Calculated properties

sodium lithium titanium nitride NaLiTiN2 [No. 12]
functional: r2SCAN + spin-orbit coupling
valence-band spin splitting: 0.00 meV
valence-band spin-splitting strength α_v: 0.00 eV Å
spin-splitting energy ΔE (CB): 0.00 meV
conduction band spin splitting parameter α_c: 0.00 eV Å

TiNbVMo [F-43m]
functional: DFT (r2SCAN)
reflectance at 450 nm: 54 %
reflectance at 550 nm: 54 %
reflectance at 633 nm: 52 %
reflectance at 650 nm: 53 %

intermetallic Hf3Mn2Al6 [No. 59]
functional: DFT (r2SCAN)
computed band gap with SOC: 0.00 eV

NbNiPt5 [P4/mmm]
functional: DFT (r2SCAN)
d_NN(Ni–Pt): 2.50 Å
d_NN(Nb–Pt): 2.77 Å
shortest Pt–Pt distance: 2.77 Å

Na2LuWO4(PO4) [Ibca]
functional: hybrid DFT (HSE06)
computed E_g^dir: 6.46 eV
computed band gap with SOC: 6.44 eV
computed spin-orbit-corrected direct band-gap energy: 6.44 eV

C28H30MnN6O8S2 [No. 2]
functional: r2SCAN+rVV10
separation of the two highest valence bands in the VBM spin channel: 0.19 eV
E_VBM − E_VBM(opposite spin): 1.48 eV

potassium lithium lanthanum telluride KLiLaTe4 [No. 129]
functional: r2SCAN+rVV10
volume-normalized absorption cross section of a small nanosphere in water (400–700 nm): 28 μm²/μm³
volume-normalized absorption cross section of a small nanosphere in water (700–1350 nm): 5.5 μm²/μm³

LaSbO [I4/mmm]
functional: DFT (r2SCAN)
reflectance at 450 nm: 41 %
reflectance at 550 nm: 43 %
reflectance at 633 nm: 64 %
reflectance at 650 nm: 65 %

sodium copper mercury fluoride Na2CuHgF6 [No. 14]
functional: DFT (r2SCAN)
formation enthalpy: -2.2 eV per atom

intermetallic Ti2CrCo [No. 123]
functional: DFT (r2SCAN)
magnetic moment: 0.3 μ_B/atom

lead iron platinum oxide PbFePtO6 [No. 147]
functional: DFT (r2SCAN)
max. atomic-sphere spin moment m_s: 2.19 μB

C14H15BrN2O4 [No. 4]
functional: r2SCAN+rVV10
mean net atomic charge of C from Bader analysis: 0.43 e
mean net atomic charge of H from Bader analysis: 0.10 e
mean net atomic charge of O from Bader analysis: -1.21 e
mean net atomic charge of N from Bader analysis: -1.28 e
mean net atomic charge of Br from Bader analysis: -0.10 e

intermetallic CoIr3 [No. 221]
functional: DFT (r2SCAN)
magnetic moment: 0.0 μ_B/atom

lead gadolinium aluminum oxide Pb2GdAl3O8 [No. 224]
functional: DFT (r2SCAN)
electric field gradient V_zz at Al: -1.78 ×10²¹ V/m²
η of the EFG at Al: 0.57
Al quadrupolar coupling constant C_Q (absolute value): 6.30 MHz
position of the highest-frequency peak in the aluminum NQR spectrum: 1.79 MHz

La6GeAs3Cl2 [C2/m]
functional: r2SCAN+rVV10
interband contribution to ε_2 at 0.5 eV: 18
interband contribution to ε_2 at 0.75 eV: 5.9
interband contribution to ε_2 at 1 eV: 2.6
interband contribution to ε_2 at 1.25 eV: 2.5
interband contribution to ε_2 at 1.5 eV: 4.3
interband contribution to ε_2 at 2 eV: 5.0

ZrCo3B2 [R-3m]
functional: DFT (r2SCAN)
zirconium 4d occupation number per atom: 3.0
Zr 4d-band center vs. E_F (occupied states): -2.92 eV
cobalt 3d occupation number per atom: 7.8
Co 3d-band center vs. E_F (occupied states): -2.14 eV
boron 2p occupation number per atom: 2.7
B 2p-band center vs. E_F (occupied states): -4.29 eV